Calculated properties

Ge dangling bond (backed by two Si and one Ge) with added OH near the interface of SiO2 on relaxed Si0.5Ge0.5(001), 0.5 Å from interface 2 on the Si0.5Ge0.5 side; HISS (remark: one site in one model; one charge is only metastable; a lower structure may be missing; the passivant doesn't stay bonded at the defect; the defect moves or rebonds away from this site; its rebonding leaves an atom further out short of a bond; the same calculation in HSE06 missed its lab check); (0/-2) charge transition level above the VBM of Si0.5Ge0.5: 1.48 eV
amorphous InZnO_x (In/Zn = 2/1), O atom (bonded to 3 In and 1 Zn at 1.99 to 2.33 Å), defect-free, melt-quenched sample 7; r²SCAN with semicore states (remark: such values missed their lab check; a learned potential made the glass); nuclear quadrupole coupling constant C_Q of ¹⁷O: -2.92 MHz